First-principles data

Within r2SCAN+D3(BJ)-ATM, the neutral point defect V_Te in a sheet of PtTeCl2 (32-atom host supercell) (remark: doubtful) is found to have an ionization energy of 7.0 eV. Within HSE06 hybrid DFT, the neutral point defect V_O (site 1 of 8) in ordered Mg0.5Cd0.25Zn0.25O (#6) (64-atom supercell, referenced to the pure elements) is found to have a formation energy of 2.9 eV. Within BEEF-vdW, FrNa2Li2CuP2 (C2/m) (remark: doubtful: it includes the strain energy of another functional's geometry) is found to have a ΔH_f of -0.4 eV per atom. The point defect Sc_U in UNi2Al3 (#65) (1 out of 6) was studied in SOGGA11 (remark: doubtful: the cells may be in different spin or electronic states, so their differences needn't come from the stated change), where its electronic DOS in a window of about ±0.4 eV centered on the Fermi energy equals 1.024 states/eV per atom and its largest single-site spin moment (m_max) equals 1.620 μB. Ag7Cu (100) (#65) (film 15.5 angstroms in thickness) was studied in HSE06 hybrid DFT, where its electronic DOS in a window of about ±0.2 eV centered on the Fermi energy equals 0.225 states/eV per atom. Within MS-PBEl, Ta2WB6 (R-3m) is found to have a calculated band gap of 0.0 eV. Within r2SCAN+SOC, Mo2Si3C5 (010) (#44) (film 15.3 angstroms in thickness) is found to have a calculated band gap of 0.0 eV. The point defect Ta_Mo (site 3 of 3) in a sheet of ordered W0.4Mo0.6Se2 (x_Ta = 16.7%) was studied in DFT-LDA, where its WF equals 5.7 eV. Within r2SCAN meta-GGA, MnPt8 (#139) is found to have an electronic DOS in a window of about ±0.4 eV centered on the Fermi energy of 1.015 states/eV per atom, a DOS spin polarization near E_F of 14.49 % and a largest single-site spin moment (m_max) of 4.122 μB. NaSrGaF6 (P312) was studied in AM05 (remark: doubtful: it includes the strain energy of another functional's geometry), where its ΔH_f equals -3.1 eV per atom. Within r2SCAN meta-GGA, ZrNbIr10 (C2/m) is found to have a B_0 of 325 GPa. Hg2ZnCd3S2Se4 (#1) was studied in Stillinger-Weber (force field), where its B_0 equals 59 GPa. Within HSE06 hybrid DFT, the point defect Br_O (site 3 of 4) in Zn3Ta2O8 (#15) (1 out of 16) (remark: doubtful: it includes the strain energy of another functional's geometry) is found to have an energy of substitution of 5.5 eV. The (100) surface of HfNbPd (P4/nmm) (5.1 Å film) was studied in r2SCAN+D3(BJ)-ATM+SOC, where its γ_surf equals 2.5 J m-2. Within DFT (PBEsol), the neutral point defect O_i in ordered Cd0.75Hg0.25Se0.5Te0.5 (#38) (32-atom supercell, referenced to the pure elements) is found to have a formation energy of -0.2 eV. ordered Cd0.8Zn0.2S0.8Te0.2 (11-20) (#160) (film 8.3 angstroms in thickness) was studied in DFT (PBEsol), where its ionization energy equals 5.6 eV. Within PBEsol+SOC, NpAl4 (#74) (remark: not the ground state) is found to have an electronic DOS in a window of about ±0.4 eV centered on the Fermi energy of 1.255 states/eV per atom, a largest single-site spin moment (m_max) of 3.157 μB and a largest orbital moment magnitude on any atom of 3.037 μB. The neutral point defect V_Y (next to 4 Se and 2 Si) in Y2SiSe (#123) (32-atom host supercell) was studied in r2SCAN meta-GGA, where its mean outward relaxation of the nearest neighbours around the defect equals 0.043 Å and its maximum host-atom displacement equals 0.095 Å. Within DFT (PBEsol), Ti substituting for Nb (site 1 of 4) in Nb2W2CN3 (P3m1) (25% Ti) is found to have an electronic DOS in a window of about ±0.4 eV centered on the Fermi energy of 0.244 states/eV per atom. The point defect In_Ga (site 1 of 5) in ordered Ga0.625Al0.375P0.375As0.625 (#156) (1 out of 15) was studied in DFT-LDA (remark: doubtful: it includes the strain energy of another functional's geometry), where its energy of substitution equals 0.2 eV. TaV5C4 (100) (#12) (film 12.3 angstroms in thickness) was studied in r2SCAN meta-GGA, where its WF equals 4.4 eV. The neutral point defect V_F in BaAlSiF (#129) (32-atom supercell, referenced to the pure elements) was studied in DFT (PBEsol), where its formation energy equals 5.1 eV. Within BEEF-vdW, Ti3Ru (#225) (remark: without LO-TO splitting) is found to have an ω_max(Γ) of 254 cm-1. C substituting for Ge (site 3 of 7) in Ge7S3SeTe3 (P1) (1 in 14) was studied in WC (remark: doubtful: it includes the strain energy of another functional's geometry), where its energy of substitution equals 4.1 eV. BaCaAu2As2 (P-3m1) was studied in MACE-MPA-0 (machine-learned potential), where its mean atomic volume equals 25 Å3/atom. B5N4P (100) (#82) (film 12.1 angstroms in thickness) was studied in HSEsol, where its calculated band gap equals 1.5 eV. Within DFT-LDA, PbCdSn2SeS3 (Cm) is found to have an electron band mass of 0.22 m_e. Within r2SCAN meta-GGA, Ag substituting for Pt in SrPtAl6 (P4/mmm) (1 in 4) is found to have an a of 4.354 Å, a c lattice constant of 8.498 Å, a ⟨d_NN⟩ (dopant site, 8-fold coordination) of 2.653 Å and a ΔV/V (per-atom volumes) of 0.881 %. Within DFT (PBEsol), the point defect Mn_Ni in TaNiAgAl (#216) (1 out of 8) is found to have an a of 6.187 Å, a ⟨d_NN⟩ (dopant site, 8-fold coordination) of 2.675 Å and a ΔV/V (per-atom volumes) of 0.019 %. ordered GaP0.2As0.8 (100) (#44) (film 7.9 angstroms in thickness) was studied in DFT-LDA, where its calculated band gap equals 1.0 eV. Measurements on GaP0.2As0.8 (alloy, F-43m) find a band gap of 1.67 eV (polycrystal, 1e+17 carriers per cm³, 300 K, direct, electroreflectance). Ta2Ni3Zn (10-10) (#194) (film 4.2 angstroms in thickness) was studied in HSEsol, where its calculated band gap equals 0.0 eV. WAlO4 (010) (#65) (film 6.6 angstroms in thickness) was studied in PET-OMat-S (machine-learned potential), where its γ_surf equals 0.7 J m-2.